Calculated properties

Formula; System; Method; Remark; Infrared intensity gained (per cell, as that of one line of the same height) [km/mol]
hydroxylated α-Al₂O₃(0001) with a bridging OH density of 15.3 nm⁻²; gain peak (mostly the O-H stretch of hydrogen-bonded OH bonded to two Al) in the infrared difference spectrum (after less before, reacting groups only, field normal to the surface, 20 cm-1 line width) of the step O-H* + SiMe2(NMe2)2 → O-SiMe2(NMe2)* + HNMe2, cell covering 1.4 square nanometres; r2SCAN+rVV10; "not checked against measurements; the product may have lower forms"; 500
α-cristobalite SiO2(101) with 4.9 NH2 per nm²; gain peak (mostly the N-C stretch of CH2 bonded to C and N) in the infrared difference spectrum (after less before, reacting groups only, field normal to the surface, 20 cm-1 line width) of the step N-H* + Hf(NEtMe)4 → N-Hf(NEtMe)3* + HNEtMe, 1.6 nm² cell; r2SCAN+rVV10; "not checked against measurements; one of several forms of this termination; the product may have lower forms"; 37
Si(001)-2×1 with all other surface sites capped by H; gain peak (mostly the symmetric Ge-H stretch of GeH3 bonded to Si) in the infrared difference spectrum (after less before, reacting groups only, field normal to the surface, 20 cm-1 line width) of the step Ge2H6(g) → GeH3* + GeH3* (at neighbouring atoms of two dimers in one row (bare Si and bare Ge)), cell covering 2.4 square nanometres; r2SCAN+rVV10; "not checked against measurements; this method's intensities are noisy on Si and Ge, and weak ones by twofold or more; the product may have lower forms"; 52
NH₂/NH-terminated β-Si₃N₄(0001) (6.0 NH₂ nm⁻², 6.0 NH nm⁻²); gain peak (mostly the N-H stretch of weakly hydrogen-bonded NH bonded to two Si) in the infrared difference spectrum (after less before, reacting groups only, field normal to the surface, 20 cm-1 line width) of the step N-H* + MoF6 → N-MoF5* + HF, cell covering 1.5 square nanometres; r2SCAN+rVV10; "not checked against measurements; the product may have lower forms"; 18
clean Si0.25Ge0.75(001)-2×1; gain peak (mostly the Si-H stretch of SiH bonded to two Ge and Si) in the infrared difference spectrum (after less before, reacting groups only, field normal to the surface, 20 cm-1 line width) of the step SiH4(g) → SiH3* + H* (at the two atoms of one dimer (bare Si and bare Si)), cell covering 2.5 square nanometres; r2SCAN+rVV10; "not checked against measurements; this method's intensities are noisy on Si and Ge, and weak ones by twofold or more; the product may have lower forms"; 11
4H-SiC(0001) with each surface Si atom singly terminated by hydrogen; gain peak (mostly the symmetric C-H stretch of CH3 bonded to Si) in the infrared difference spectrum (after less before, reacting groups only, field normal to the surface, 20 cm-1 line width) of the step Si-H* + SiMe3(NMe2) → Si-SiMe3* + HNMe2, cell covering 1.0 square nanometres; r2SCAN+rVV10; "not checked against measurements; the product may have lower forms"; 17
adsorbate-free Ru(0001); gain peak (mostly the symmetric C-H stretch of CH3 bonded to C) in the infrared difference spectrum (after less before, reacting groups only, field normal to the surface, 20 cm-1 line width) of the step EtSH → SEt* + H* (EtSH dissociates at a bond to H), cell covering 1.0 square nanometres; r2SCAN+rVV10; "not checked against measurements; the product may have lower forms"; 4.1
adsorbate-free Mo(110); gain peak (mostly the antisymmetric deformation of CH3 bonded to C) in the infrared difference spectrum (after less before, reacting groups only, field normal to the surface, 20 cm-1 line width) of the step EtSH → SEt* + H* (EtSH dissociates at a bond to H), cell covering 1.1 square nanometres; r2SCAN+rVV10; "not checked against measurements; the product may have lower forms"; 2.4
H-passivated Ge(100)-2×1 surface made up of H–Ge–Ge–H dimers; gain peak (mostly the N-C stretch of CH3 bonded to N) in the infrared difference spectrum (after less before, reacting groups only, field normal to the surface, 20 cm-1 line width) of the step Ge-H* + Hf(NEtMe)4 → Ge-Hf(NEtMe)3* + HNEtMe, cell covering 1.3 square nanometres; r2SCAN+rVV10; "not checked against measurements; this method's intensities are noisy on Si and Ge, and weak ones by twofold or more; the product may have lower forms"; 13
hydroxylated monoclinic HfO₂(1̄11) with terminal and bridging OH densities of 2.3 and 2.3 nm⁻² respectively; gain peak (mostly the antisymmetric C-H stretch of CH3 bonded to O) in the infrared difference spectrum (after less before, reacting groups only, field normal to the surface, 20 cm-1 line width) of the step O-H* + Hf(OMe)4 → O-Hf(OMe)3* + MeOH, cell covering 1.3 square nanometres; r2SCAN+rVV10; "not checked against measurements; the product may have lower forms"; 13